First-principles data

formula	case	functional	remark	result
hydrolysis of the Si–O bond in the SiO2 cluster model Si(OH)3-OSi(OSiH3)3 by H2O in aqueous solution	associative pathway in pure water, 3 extra explicit H2O	ωB97M-V/SMD//B3LYP-D4	this method missed its lab check	ΔE‡_elec(gas) contribution to ΔG‡ (25 °C) -5.3 kJ mol⁻¹; implicit-solvent correction to the activation free energy at 25 °C 16.4 kJ mol⁻¹; zero-point correction to the Gibbs free energy barrier at 25 °C 8.9 kJ mol⁻¹; finite-temperature enthalpy correction to the Gibbs free energy barrier (without ZPVE) at 25 °C -7.1 kJ mol⁻¹; entropic component of the activation free energy (−TΔS, 25 °C) 64.2 kJ mol⁻¹
aqueous-phase Si–O bond-breaking reaction between H3PO4 and Si(OH)3-OH	no added explicit waters, c(etchant) = 1 mol dm⁻³, via an associative pathway	ωB97M-V/SMD//B3LYP-D4	this method missed its lab check	ΔE‡_elec(gas) contribution to ΔG‡ (25 °C) -24.6 kJ mol⁻¹; implicit-solvent correction to the activation free energy at 25 °C 34.3 kJ mol⁻¹; zero-point correction to the Gibbs free energy barrier at 25 °C 1.0 kJ mol⁻¹; finite-temperature enthalpy correction to the Gibbs free energy barrier (without ZPVE) at 25 °C -1.3 kJ mol⁻¹; entropic component of the activation free energy (−TΔS, 25 °C) 50.7 kJ mol⁻¹
In-Sb bond breaking by HBr(aq) in InSb modeled as an In(OH)2(H2O)-SbH2 cluster	microsolvated by 3 additional H2O, c(preassociated etchant) = 1 mol/L, entering ligand first adds to the metal center	ωB97M-V/SMD//B3LYP-D4	this method missed its lab check; the metal has fewer neighbors than in many solids, so may react far more easily than its film; the metal may hold too few waters; ωB97M-V's barriers on metals are below measured ones	ΔE‡_elec(gas) contribution to ΔG‡ (25 °C) 180.1 kJ mol⁻¹; implicit-solvent correction to the activation free energy at 25 °C -41.4 kJ mol⁻¹; zero-point correction to the Gibbs free energy barrier at 25 °C -12.3 kJ mol⁻¹; finite-temperature enthalpy correction to the Gibbs free energy barrier (without ZPVE) at 25 °C -3.9 kJ mol⁻¹; entropic component of the activation free energy (−TΔS, 25 °C) 10.7 kJ mol⁻¹
wet-etch cleavage of the Si–Sb linkage in SiF3–SbH2 by HF2⁻ in aqueous solution, a cluster model for antimony-doped silicon	3 added explicit waters, c(etchant) = 1 mol/L, along the associative path	ωB97M-V/SMD//B3LYP-D4	this method missed its lab check	ΔE‡_elec(gas) contribution to ΔG‡ (25 °C) -84.1 kJ mol⁻¹; implicit-solvent correction to the activation free energy at 25 °C 50.4 kJ mol⁻¹; zero-point correction to the Gibbs free energy barrier at 25 °C 8.4 kJ mol⁻¹; finite-temperature enthalpy correction to the Gibbs free energy barrier (without ZPVE) at 25 °C 2.9 kJ mol⁻¹; entropic component of the activation free energy (−TΔS, 25 °C) 47.9 kJ mol⁻¹
the aqueous cleavage of the Si-O bond of Si(CH3)(OH)2-OSi(OH)3 (a cluster model of a low-k organosilicate) by HF2⁻	3 further explicit waters, etchant at 1 mol/L, associative path	ωB97M-V/SMD//B3LYP-D4	this method missed its lab check	ΔE‡_elec(gas) contribution to ΔG‡ (25 °C) 80.1 kJ mol⁻¹; implicit-solvent correction to the activation free energy at 25 °C -30.7 kJ mol⁻¹; zero-point correction to the Gibbs free energy barrier at 25 °C -1.8 kJ mol⁻¹; finite-temperature enthalpy correction to the Gibbs free energy barrier (without ZPVE) at 25 °C -1.6 kJ mol⁻¹; entropic component of the activation free energy (−TΔS, 25 °C) 1.7 kJ mol⁻¹
the aqueous cleavage of the Si-O bond of Si(OSiH3)(OH)F-OSiH3 (a cluster model of SiO2) by HF2⁻ with NH4⁺	3 further explicit waters, etchant at 1 mol/L, its parts already together, associative path	ωB97M-V/SMD//B3LYP-D4	this method missed its lab check	ΔE‡_elec(gas) contribution to ΔG‡ (25 °C) -41.7 kJ mol⁻¹; implicit-solvent correction to the activation free energy at 25 °C 12.2 kJ mol⁻¹; zero-point correction to the Gibbs free energy barrier at 25 °C 12.4 kJ mol⁻¹; finite-temperature enthalpy correction to the Gibbs free energy barrier (without ZPVE) at 25 °C -2.3 kJ mol⁻¹; entropic component of the activation free energy (−TΔS, 25 °C) 60.3 kJ mol⁻¹
aqueous cleavage of the Ti-N bond of Ti(OOH)(OH)2-NHTi(OH)3 (a cluster model of titanium nitride in peroxide) by water	pure-water hydrolysis, 3 explicit water molecules added	ωB97M-V/SMD//B3LYP-D4	this method missed its lab check; the metal has fewer neighbors than in many solids, so may react far more easily than its film; the metal may hold too few waters; ωB97M-V's barriers on metals are below measured ones; forms with a further bridge, which can be much lower, were left out	ΔE‡_elec(gas) contribution to ΔG‡ (25 °C) 21.4 kJ mol⁻¹; implicit-solvent correction to the activation free energy at 25 °C 14.1 kJ mol⁻¹; zero-point correction to the Gibbs free energy barrier at 25 °C -9.7 kJ mol⁻¹; finite-temperature enthalpy correction to the Gibbs free energy barrier (without ZPVE) at 25 °C -1.1 kJ mol⁻¹; entropic component of the activation free energy (−TΔS, 25 °C) 1.7 kJ mol⁻¹
aqueous cleavage of the Si-C bond of SiF3-C≡CH (a cluster model of a low-k film, as made or after a plasma) by acid hydrolysis with H3O⁺	3 added explicit waters, c(etchant) = 1 mol/L, along the associative path	ωB97M-V/SMD//B3LYP-D4	this method missed its lab check; probably too high, as the hydronium must stay beside the bond	ΔE‡_elec(gas) contribution to ΔG‡ (25 °C) 170.9 kJ mol⁻¹; implicit-solvent correction to the activation free energy at 25 °C -101.4 kJ mol⁻¹; zero-point correction to the Gibbs free energy barrier at 25 °C -0.6 kJ mol⁻¹; finite-temperature enthalpy correction to the Gibbs free energy barrier (without ZPVE) at 25 °C -5.1 kJ mol⁻¹; entropic component of the activation free energy (−TΔS, 25 °C) 62.1 kJ mol⁻¹
reaction of Ti(OH)F2–OTi(OH)3 (model compound for TiO2) with HF and the H3O⁺ ion that cleaves the Ti–O linkage in water	microsolvated by 3 additional H2O, c(preassociated etchant) = 1 mol/L, entering ligand first adds to the metal center	ωB97M-V/SMD//B3LYP-D4	this method missed its lab check; the metal has fewer neighbors than in many solids, so may react far more easily than its film; the metal may hold too few waters; ωB97M-V's barriers on metals are below measured ones; forms with a further bridge, which can be much lower, were left out	ΔE‡_elec(gas) contribution to ΔG‡ (25 °C) 76.5 kJ mol⁻¹; implicit-solvent correction to the activation free energy at 25 °C -14.4 kJ mol⁻¹; zero-point correction to the Gibbs free energy barrier at 25 °C -5.8 kJ mol⁻¹; finite-temperature enthalpy correction to the Gibbs free energy barrier (without ZPVE) at 25 °C -1.3 kJ mol⁻¹; entropic component of the activation free energy (−TΔS, 25 °C) 1.9 kJ mol⁻¹
the aqueous cleavage of the Zn-O bond of Zn(OH)(H2O)2-OGa(OH)2(H2O) (a cluster model of an oxide of In, Ga, Zn or Sn, such as IGZO or ITO) by H3PO4	3 further explicit waters, etchant at 1 mol/L, a path on which the metal first binds the new group	ωB97M-V/SMD//B3LYP-D4	this method missed its lab check; the metal has fewer neighbors than in many solids, so may react far more easily than its film; the metal may hold too few waters; ωB97M-V's barriers on metals are below measured ones; forms with a further bridge, which can be much lower, were left out	ΔE‡_elec(gas) contribution to ΔG‡ (25 °C) 16.0 kJ mol⁻¹; implicit-solvent correction to the activation free energy at 25 °C 12.0 kJ mol⁻¹; zero-point correction to the Gibbs free energy barrier at 25 °C 0.3 kJ mol⁻¹; finite-temperature enthalpy correction to the Gibbs free energy barrier (without ZPVE) at 25 °C -6.1 kJ mol⁻¹; entropic component of the activation free energy (−TΔS, 25 °C) 11.4 kJ mol⁻¹
Al-N bond breaking by NH3(aq) in AlN modeled as an Al(OH)2(H2O)-NHAl(OH)2(H2O) cluster	3 additional explicit waters, etchant concentration 1 mol/L, via initial coordination of the entering group to the metal	ωB97M-V/SMD//B3LYP-D4	this method missed its lab check; the metal has fewer neighbors than in many solids, so may react far more easily than its film; the metal may hold too few waters; ωB97M-V's barriers on metals are below measured ones; forms with a further bridge, which can be much lower, were left out	ΔE‡_elec(gas) contribution to ΔG‡ (25 °C) 6.3 kJ mol⁻¹; implicit-solvent correction to the activation free energy at 25 °C 56.2 kJ mol⁻¹; zero-point correction to the Gibbs free energy barrier at 25 °C -4.6 kJ mol⁻¹; entropic component of the activation free energy (−TΔS, 25 °C) 4.3 kJ mol⁻¹
HF/H3O⁺-mediated cleavage of the Hf–N bond in aqueous solution (oxidised hafnium nitride surface modelled as a Hf(OH)3-NH2 cluster)	microsolvated by 3 additional H2O, c(preassociated etchant) = 1 mol/L, entering ligand first adds to the metal center	ωB97M-V/SMD//B3LYP-D4	this method missed its lab check; the metal has fewer neighbors than in many solids, so may react far more easily than its film; the metal may hold too few waters; ωB97M-V's barriers on metals are below measured ones	ΔE‡_elec(gas) contribution to ΔG‡ (25 °C) 117.1 kJ mol⁻¹; implicit-solvent correction to the activation free energy at 25 °C -78.2 kJ mol⁻¹; zero-point correction to the Gibbs free energy barrier at 25 °C -1.0 kJ mol⁻¹; finite-temperature enthalpy correction to the Gibbs free energy barrier (without ZPVE) at 25 °C -1.4 kJ mol⁻¹; entropic component of the activation free energy (−TΔS, 25 °C) 3.7 kJ mol⁻¹
Hf-O bond breaking by H3PO4(aq) in HfO2 modeled as a Hf(OH)3-OHf(OH)3 cluster	no extra explicit H2O, [etchant] = 1 M, pathway where the new group coordinates to the metal first	ωB97M-V/SMD//B3LYP-D4	this method missed its lab check; the metal has fewer neighbors than in many solids, so may react far more easily than its film; the metal may hold too few waters; ωB97M-V's barriers on metals are below measured ones; forms with a further bridge, which can be much lower, were left out	ΔE‡_elec(gas) contribution to ΔG‡ (25 °C) 95.1 kJ mol⁻¹; implicit-solvent correction to the activation free energy at 25 °C -28.8 kJ mol⁻¹; zero-point correction to the Gibbs free energy barrier at 25 °C -3.1 kJ mol⁻¹; finite-temperature enthalpy correction to the Gibbs free energy barrier (without ZPVE) at 25 °C -2.5 kJ mol⁻¹; entropic component of the activation free energy (−TΔS, 25 °C) 4.1 kJ mol⁻¹
Si–Si bond scission in SiF3-SiF3 (Si cluster model) by aqueous HF2⁻	3 added explicit waters, c(etchant) = 1 mol/L, along the associative path	ωB97M-V/SMD//B3LYP-D4	this method missed its lab check	ΔE‡_elec(gas) contribution to ΔG‡ (25 °C) -10.5 kJ mol⁻¹; implicit-solvent correction to the activation free energy at 25 °C 52.0 kJ mol⁻¹; zero-point correction to the Gibbs free energy barrier at 25 °C -3.1 kJ mol⁻¹; finite-temperature enthalpy correction to the Gibbs free energy barrier (without ZPVE) at 25 °C 0.1 kJ mol⁻¹; entropic component of the activation free energy (−TΔS, 25 °C) -3.6 kJ mol⁻¹
aqueous Si(OH)2F-GeH3 + F⁻ reaction (Si–Ge cleavage, SiGe cluster model)	3 added explicit waters, c(etchant) = 1 mol/L, along the associative path	ωB97M-V/SMD//B3LYP-D4	this method missed its lab check; ωB97M-V's barriers for Ge and SiGe are far above those from measured etch rates	ΔE‡_elec(gas) contribution to ΔG‡ (25 °C) -133.9 kJ mol⁻¹; implicit-solvent correction to the activation free energy at 25 °C 96.6 kJ mol⁻¹; zero-point correction to the Gibbs free energy barrier at 25 °C 9.5 kJ mol⁻¹; finite-temperature enthalpy correction to the Gibbs free energy barrier (without ZPVE) at 25 °C -3.7 kJ mol⁻¹; entropic component of the activation free energy (−TΔS, 25 °C) 62.4 kJ mol⁻¹
aqueous cleavage of the Ge-Ge bond of Ge(OGeH3)2(GeH3)-GeH3 (a cluster model of germanium under its native oxide) by F⁻	direct reaction in 1 M etchant without forming an adduct, 3 extra explicit solvent waters	ωB97M-V/SMD//B3LYP-D4	this method missed its lab check; ωB97M-V's barriers for Ge and SiGe are far above those from measured etch rates	ΔE‡_elec(gas) contribution to ΔG‡ (25 °C) -45.6 kJ mol⁻¹; implicit-solvent correction to the activation free energy at 25 °C 101.7 kJ mol⁻¹; zero-point correction to the Gibbs free energy barrier at 25 °C -2.2 kJ mol⁻¹; finite-temperature enthalpy correction to the Gibbs free energy barrier (without ZPVE) at 25 °C -5.0 kJ mol⁻¹; entropic component of the activation free energy (−TΔS, 25 °C) 69.0 kJ mol⁻¹
the aqueous cleavage of the Si-N bond of SiF3-N(CH3)2 (a cluster model of SiCN) by acid hydrolysis with H3O⁺	3 further explicit waters, etchant at 1 mol/L, associative path	ωB97M-V/SMD//B3LYP-D4	this method missed its lab check; ωB97M-V's Si-N barriers are far below those from measured etch rates	ΔE‡_elec(gas) contribution to ΔG‡ (25 °C) 62.7 kJ mol⁻¹; implicit-solvent correction to the activation free energy at 25 °C 21.2 kJ mol⁻¹; zero-point correction to the Gibbs free energy barrier at 25 °C -12.9 kJ mol⁻¹; finite-temperature enthalpy correction to the Gibbs free energy barrier (without ZPVE) at 25 °C 5.1 kJ mol⁻¹; entropic component of the activation free energy (−TΔS, 25 °C) -15.2 kJ mol⁻¹
Si(NH2)2(OH)-NHSiH3 + HF reaction in water (Si–N bond breaking, silicon nitride cluster model)	4 added explicit waters, c(etchant) = 1 mol/L, along the associative path	ωB97M-V/SMD//B3LYP-D4	this method missed its lab check; probably overstates the barrier, as another protonated group would leave first; ωB97M-V's Si-N barriers are far below those from measured etch rates	ΔE‡_elec(gas) contribution to ΔG‡ (25 °C) 64.4 kJ mol⁻¹; implicit-solvent correction to the activation free energy at 25 °C 6.0 kJ mol⁻¹; zero-point correction to the Gibbs free energy barrier at 25 °C -15.0 kJ mol⁻¹; finite-temperature enthalpy correction to the Gibbs free energy barrier (without ZPVE) at 25 °C -1.5 kJ mol⁻¹; entropic component of the activation free energy (−TΔS, 25 °C) 3.1 kJ mol⁻¹
oxidation reaction of GeH(SiH3)2-SiH3 (cluster representation of SiGe) at its Ge–Si bond with the aqueous H2O2/F⁻ system	+3 explicit H2O, [preassociated etchant] = 1 M, stepwise oxidation	ωB97M-V/SMD//B3LYP-D4	this method missed its lab check; ωB97M-V's barriers for Ge and SiGe are far above those from measured etch rates	ΔE‡_elec(gas) contribution to ΔG‡ (25 °C) -32.4 kJ mol⁻¹; implicit-solvent correction to the activation free energy at 25 °C 79.4 kJ mol⁻¹; zero-point correction to the Gibbs free energy barrier at 25 °C -2.5 kJ mol⁻¹; finite-temperature enthalpy correction to the Gibbs free energy barrier (without ZPVE) at 25 °C 5.0 kJ mol⁻¹; entropic component of the activation free energy (−TΔS, 25 °C) 42.4 kJ mol⁻¹
oxidation of the Si-Si bond of Si(OH)F-Si by H2O2 with NH3 in water, on an edge of a ten-atom silicon cage capped with H as on a (100) face (cluster model)	+3 explicit H2O, [preassociated etchant] = 1 M, stepwise oxidation	ωB97M-V/SMD//B3LYP-D4	this method missed its lab check; a lower path may exist	ΔE‡_elec(gas) contribution to ΔG‡ (25 °C) -25.0 kJ mol⁻¹; implicit-solvent correction to the activation free energy at 25 °C 0.1 kJ mol⁻¹; zero-point correction to the Gibbs free energy barrier at 25 °C 3.2 kJ mol⁻¹; finite-temperature enthalpy correction to the Gibbs free energy barrier (without ZPVE) at 25 °C 2.8 kJ mol⁻¹; entropic component of the activation free energy (−TΔS, 25 °C) 51.8 kJ mol⁻¹
hydrolysis by water of the Si-Si bond of SiH3-SiH3 in aqueous solution (cluster model of silicon)	extra explicit H2O: 2, medium: pure water, mechanism: direct with no adduct	ωB97M-V/SMD//B3LYP-D4	this method missed its lab check	ΔE‡_elec(gas) contribution to ΔG‡ (25 °C) 171.5 kJ mol⁻¹; implicit-solvent correction to the activation free energy at 25 °C -67.3 kJ mol⁻¹; zero-point correction to the Gibbs free energy barrier at 25 °C 3.1 kJ mol⁻¹; finite-temperature enthalpy correction to the Gibbs free energy barrier (without ZPVE) at 25 °C -3.3 kJ mol⁻¹; entropic component of the activation free energy (−TΔS, 25 °C) 41.7 kJ mol⁻¹
Sc-O bond breaking by OH⁻(aq) in Sc2O3 modeled as a Sc(OH)F(H2O)-OSc(OH)2(H2O) cluster	3 extra explicit H2O, [etchant] = 1 M, hydrolysis pathway	ωB97M-V/SMD//B3LYP-D4	this method missed its lab check; the metal has fewer neighbors than in many solids, so may react far more easily than its film; the metal may hold too few waters; ωB97M-V's barriers on metals are below measured ones; forms with a further bridge, which can be much lower, were left out	ΔE‡_elec(gas) contribution to ΔG‡ (25 °C) 80.3 kJ mol⁻¹; implicit-solvent correction to the activation free energy at 25 °C -33.6 kJ mol⁻¹; zero-point correction to the Gibbs free energy barrier at 25 °C -9.6 kJ mol⁻¹; finite-temperature enthalpy correction to the Gibbs free energy barrier (without ZPVE) at 25 °C 2.4 kJ mol⁻¹; entropic component of the activation free energy (−TΔS, 25 °C) -6.0 kJ mol⁻¹
OH⁻-induced Si–O bond scission in Si(CH3)(OH)2–OSiH3 (low-k OSG cluster model) in aqueous solution	2 added explicit waters, c(etchant) = 1 mol/L, along the associative path	ωB97M-V/SMD//B3LYP-D4	this method missed its lab check	ΔE‡_elec(gas) contribution to ΔG‡ (25 °C) 25.3 kJ mol⁻¹; implicit-solvent correction to the activation free energy at 25 °C 26.8 kJ mol⁻¹; zero-point correction to the Gibbs free energy barrier at 25 °C -1.6 kJ mol⁻¹; finite-temperature enthalpy correction to the Gibbs free energy barrier (without ZPVE) at 25 °C -3.4 kJ mol⁻¹; entropic component of the activation free energy (−TΔS, 25 °C) 7.4 kJ mol⁻¹
rupture of the Si–N linkage of Si(NH2)3–NH2 (a molecular model of silicon nitride) on reaction with the F⁻ ion in water	no added explicit waters, c(etchant) = 1 mol dm⁻³, via an associative pathway	ωB97M-V/SMD//B3LYP-D4	this method missed its lab check; with so few waters the barrier may be far off; ωB97M-V's Si-N barriers are far below those from measured etch rates	ΔE‡_elec(gas) contribution to ΔG‡ (25 °C) -51.8 kJ mol⁻¹; implicit-solvent correction to the activation free energy at 25 °C 143.6 kJ mol⁻¹; zero-point correction to the Gibbs free energy barrier at 25 °C -7.4 kJ mol⁻¹; finite-temperature enthalpy correction to the Gibbs free energy barrier (without ZPVE) at 25 °C 2.3 kJ mol⁻¹; entropic component of the activation free energy (−TΔS, 25 °C) 17.1 kJ mol⁻¹